At the r2SCAN+rVV10//rev-vdW-DF2 level, atomic O adsorbed on Ir(211) precovered with 1.6 (Cp) per nm² (1.82 nm² cell) (remark: the same calculation in rev-vdW-DF2 missed its lab check on clean surfaces; the clean surface's cell may differ in width) shows a ΔE_ads relative to the clean surface (positive = weaker adsorption) of 0.04 eV.